Simulation summary

Rb$_{3}$Cr$_{2}$Se$_{4}$ (C2/c) was studied in HSE, where its computed minimum direct band gap equals 0.76 eV.

Within HSE, GeS$_{2}$ (P-42c) is found to have a computed minimum direct band gap of 3.93 eV, a ρ$_{calc}$ of 1.55 g/cm3 and an energy above the convex hull of competing phases of 23 meV per atom. In experiments on GeS2 (phase not stated), the density is 3.09 g/cm³.

Within HSE, Ra$_{4}$AcThMo$_{2}$O$_{12}$ (Pm) is found to have a computed minimum direct band gap of 1.43 eV, a ρ$_{calc}$ of 8.50 g/cm3 and an energy above the convex hull of competing phases of 16 meV per atom.

Within r²SCAN, Ag$_{3}$InHfO$_{5}$ (P31m) is found to have a computed minimum direct band gap of 0.92 eV.

Y$_{2}$TiO$_{5}$ (P2$_{1}$/m) was studied in r²SCAN+rVV10, where its computed minimum direct band gap equals 3.97 eV.

Within HSE, NiCoMnMo$_{4}$B$_{7}$N$_{7}$SeS$_{7}$Cl$_{6}$ (P-3) is found to have a computed minimum direct band gap of 1.76 eV.

Within r²SCAN+rVV10, IrSbTe$_{4}$ (P2$_{1}$/c) is found to have a computed minimum direct band gap of 0.58 eV.

Within r²SCAN, BaGe$_{2}$NbN$_{5}$ (P2$_{1}$2$_{1}$2$_{1}$) is found to have a computed minimum direct band gap of 2.97 eV.

Within r²SCAN+rVV10, HfGeF$_{8}$ (C2/c) is found to have a computed minimum direct band gap of 6.61 eV.

Within HSE, Ba3IrO6 (R-3) is found to have a computed minimum direct band gap of 1.95 eV.

Within HSE, RbCl$_{4}$F$_{5}$ (I4/m) is found to have a computed minimum direct band gap of 4.21 eV.

MgSc$_{2}$O$_{4}$ (Cmc2$_{1}$) was studied in HSE, where its computed minimum direct band gap equals 4.89 eV.